{"formula": "gaseous AsH(OiPr)2", "case": "name: diisopropoxyarsine", "xc": "ωB97X-D3(BJ)", "r(As-H) (center to ligand) [Å]": 1.532, "shortest distance from the central arsenic atom to a ligand oxygen atom [Å]": 1.773, "longest As–O distance from the central atom to a ligand [Å]": 1.783, "min ∠H-As-O [deg]": 91, "maximum H–As–O valence angle [deg]": 97, "angle O-As-O [deg]": 102}